DFT results

When an In atom (bonded to 4 O; to 6 O without the defect; 2.66 Å from the defect) at an O vacancy with two H 4.3 Å away (charge 0; as two H on metals; the missing O was bonded to 4 In; the metals nearest to the vacant site are In at 2.2 Å, In at 2.7 Å, In at 2.7 Å, In at 2.9 Å and Zn at 3.0 Å) in amorphous In-Zn mixed oxide with a molar In-to-Zn ratio of 1:2 is calculated with r2SCAN (remark: not checked against measurements; a learned potential made the glass; includes a lasting rearrangement of the glass; with the core hole its sign may differ), the In 1s XPS binding energy shift (initial-state approximation) referenced to the mean of all In sites in the defect-free film is 0.35 eV and the In 1s BE shift (initial state only, same atom, defective minus pristine) is 0.32 eV.

We ran r2SCAN on an In atom (bonded to 6 O; 3.86 Å from the defect) at interstitial H (charge -1; as a hydroxyl; nearest metals Zn at 2.6 Å, Zn at 2.7 Å, In at 2.7 Å, Ga at 3.0 Å and Zn at 3.2 Å) in amorphous In-Ga-Zn oxide (In:Ga:Zn = 2:1:2) (remark: not checked against measurements; a learned potential made the glass; it may ionize in a larger cell; metals trap two of the electrons, and in HSE06 such forms are almost never as stable as charge +1; includes a lasting rearrangement of the glass; without the cell's charged background, about 0.2 eV higher per unit of positive charge; with the core hole its sign may differ) and found that its In 1s XPS binding energy shift (initial-state approximation) referenced to the mean of all In sites in the defect-free film is -0.18 eV and its In 1s BE shift (initial state only, same atom, defective minus pristine) is -0.09 eV.

We ran r2SCAN on an In atom (bonded to 5 O; to 6 O without the defect; 3.01 Å from the defect) at an O vacancy with one H 3.9 Å away (charge +1; as H on metal; the missing O was bonded to 1 In and 3 Zn; the metals nearest to the vacant site are Zn at 2.0 Å, Zn at 2.1 Å, Zn at 2.4 Å, In at 2.5 Å and In at 3.0 Å) in amorphous oxide with a metal composition of In:Ga:Zn = 3:1:1 (remark: not checked against measurements; a learned potential made the glass; without the cell's charged background, about 0.2 eV higher per unit of positive charge; with the core hole its sign may differ) and found that its In 1s XPS binding energy shift (initial-state approximation) referenced to the mean of all In sites in the defect-free film is 0.20 eV and its In 1s BE shift (initial state only, same atom, defective minus pristine) is -0.10 eV.

When an In atom (bonded to 5 O; to 6 O without the defect; 2.47 Å from the defect) at an O vacancy (charge 0; the missing O was bonded to 4 In; nearest metals In at 1.5 Å, In at 2.2 Å, In at 2.2 Å, In at 2.5 Å and In at 3.7 Å) in amorphous In-Ga mixed oxide with a molar In-to-Ga ratio of 3:1 is calculated with r2SCAN (remark: not checked against measurements; a learned potential made the glass; with the core hole its sign may differ), the In 1s XPS binding energy shift (initial-state approximation) referenced to the mean of all In sites in the defect-free film is 0.75 eV and the In 1s BE shift (initial state only, same atom, defective minus pristine) is 0.36 eV.

When an In atom (bonded to 4 O; to 5 O without the defect; 2.71 Å from the defect) at an O vacancy (charge +2; the missing O was bonded to 2 In and 2 Ga; nearest metals Ga at 2.1 Å, In at 2.3 Å, Ga at 2.4 Å, In at 2.7 Å and Ga at 3.3 Å) in amorphous In-Ga-Zn oxide (In:Ga:Zn = 2:3:1) is calculated with r2SCAN (remark: not checked against measurements; a learned potential made the glass; without the cell's charged background, about 0.2 eV higher per unit of positive charge; with the core hole its sign may differ), the In 1s XPS binding energy shift (initial-state approximation) referenced to the mean of all In sites in the defect-free film is 0.45 eV and the In 1s BE shift (initial state only, same atom, defective minus pristine) is 0.33 eV.

When an In atom (with a share of the trapped electrons; neighbours O at 2.20, 2.22, 2.23 and 2.40 Å; nearest metal In at 2.94 Å; 3.37 Å from the defect) at interstitial H (charge -1; as a hydroxyl; nearest metals In at 2.4 Å, In at 2.7 Å, In at 2.7 Å, In at 3.3 Å and In at 3.4 Å) in amorphous In-Zn mixed oxide with a molar In-to-Zn ratio of 2:1 is calculated with r2SCAN (remark: not checked against measurements; a learned potential made the glass; it may ionize in a larger cell; metals trap two of the electrons, and in HSE06 such forms are almost never as stable as charge +1; without the cell's charged background, about 0.2 eV higher per unit of positive charge; with the core hole its sign may differ), the In 1s XPS binding energy shift (initial-state approximation) referenced to the mean of all In sites in the defect-free film is 0.38 eV and the In 1s BE shift (initial state only, same atom, defective minus pristine) is 0.29 eV.

We ran r2SCAN on an In atom (bonded to 5 O; to 6 O without the defect; 2.48 Å from the defect) at an O vacancy (charge 0; the missing O was bonded to 3 In and 1 Zn; nearest metals In at 2.0 Å, Zn at 2.4 Å, In at 2.5 Å, In at 2.5 Å and In at 3.0 Å) in amorphous oxide with a metal composition of In:Ga:Zn = 1:3:6 (remark: not checked against measurements; a learned potential made the glass; it may ionize in a larger cell; with the core hole its sign may differ) and found that its In 1s XPS binding energy shift (initial-state approximation) referenced to the mean of all In sites in the defect-free film is 0.12 eV and its In 1s BE shift (initial state only, same atom, defective minus pristine) is 0.10 eV.

When an In atom (bonded to 5 O; 3.65 Å from the defect) at interstitial H (charge -1; as a hydroxyl; nearest metals In at 2.8 Å, In at 2.9 Å, Ga at 2.9 Å, In at 3.0 Å and In at 3.1 Å) in amorphous In-Ga mixed oxide with a molar In-to-Ga ratio of 2:1 is calculated with r2SCAN (remark: not checked against measurements; a learned potential made the glass; metals trap two of the electrons, and in HSE06 such forms are almost never as stable as charge +1; includes a lasting rearrangement of the glass; without the cell's charged background, about 0.2 eV higher per unit of positive charge; with the core hole its sign may differ), the In 1s XPS binding energy shift (initial-state approximation) referenced to the mean of all In sites in the defect-free film is 0.13 eV and the In 1s BE shift (initial state only, same atom, defective minus pristine) is 0.09 eV.